Task: estimate the PBEsol+D3 result for Mg6S2SeTe3 in No. 156 (remark: doubtful: it includes the strain energy of another functional's geometry).
Answer: formation energy -1.08 eV per atom

Task: estimate the GGA-PBEsol result for hexagonal-diamond Ge.
Answer: lowest optical phonon at the zone centre (negative if imaginary) 50.83 cm⁻¹

Task: estimate the PET-OMAD-S (machine-learned potential) result for SrCa2In2As4 in No. 2 (P-1 ordering).
Answer: volume 27.9 Å³ per atom

Task: estimate the r²SCAN result for Ru6Al4SiGe in No. 12 (under uniaxial strain of +1% in the [100] direction, other dimensions fixed).
Answer: mean distance to the nearest neighbour 2.547 Å, shortest distance from Si to its first shell of neighbours 2.505 Å and longest distance from Si to its first shell of neighbours 2.591 Å